Within r²SCAN+SOC, the strontium palladium antimonide Sr$_3$Pd$_4$Sb$_4$ (space group Immm, orthorhombic) is found to have a density of states N(E) averaged over approximately E$_F$ ± 0.4 eV of 0.445 states/eV per atom.

A neutral Ta vacancy in Ta2O5 (space group Cmcm) (42-atom cell, O-rich) was studied in r2SCAN, where its E$_f$ equals 4.97 eV.

Within PBEsol+DMFT, a neutral B-on-Mn antisite in SrB2MnO6 (space group R-3) (40-atom cell) is found to have a maximum dynamically screened moment of a d shell in the paramagnetic state of 2.945 μB and a maximum instantaneous local moment of a d shell of 3.158 μB.

Within r²SCAN+rVV10, a neutral $\mathrm{Va_{Na}}$ center (site 2 of 2) in sodium cadmium lead oxide Na$_2$CdPbO$_4$ (space group P2/m, monoclinic) (pure-element reservoirs, 32-atom supercell) (remark: doubtful: it includes the strain energy of another functional's geometry) is found to have an E$_f$ of 4.17 eV.

Within LAK, a neutral $\mathrm{Se_{Pb}}$ center (site 1 of 2) in magnesium lead selenide MgPb$_4$Se$_5$ (space group C2/m, monoclinic) (simulation box of 30 atoms) is found to have a calculated widest band gap in the vicinity of the Fermi level of 0.875 eV and a calculated E$_{gap}$ (HOMO-LUMO) of 0.875 eV.

Within r²SCAN-L, a neutral $\mathrm{Va_{Pt}}$ center (site 1 of 4) in ordered PtS$_{1.25}$Te$_{0.75}$ (space group Pm, monoclinic) (pure-element reservoirs, 24-atom supercell) (remark: doubtful: it includes the strain energy of another functional's geometry) is found to have an E$_f$ of 2.71 eV.

A neutral $\mathrm{Va_{Zn}}$ center in lanthanum zinc fluoride LaZnF$_5$ (space group C2/c, monoclinic) (pure-element reservoirs, 28-atom supercell) was studied in SevenNet-0 (machine-learned potential), where its E$_f$ equals 7.74 eV.

the Zr-Sc-Pd compound ZrScPd$_{16}$ (space group C2/m, monoclinic) was studied in PBEsol, where its mean atomic volume equals 15.0 Å3/atom.